Calculated properties

Within PET-OMat-S (machine-learned potential), Cu$_{11}$Ag$_3$Ir$_2$ (space group #156) is found to have a mean atomic volume of 13 Å3/atom.
Ba2AgSb (space group Fm-3m) (+3% biaxial strain in the (001) plane, other dimensions held) was studied in SevenNet-l3i5 (machine-learned potential), where its lowest zone-center optical phonon frequency (negative if imaginary) equals 48.08 cm-1.
PrN (space group #225) ((001) plane strained biaxially by -0.5%) was studied in SevenNet-0 (machine-learned potential), where its lowest zone-center optical phonon frequency (negative if imaginary) equals 159.7 cm-1.
A 2D slab of WO$_2$ was studied in SevenNet-l3i5 (machine-learned potential) (remark: without LO-TO splitting), where its highest optical phonon frequency at Γ equals 656 cm-1.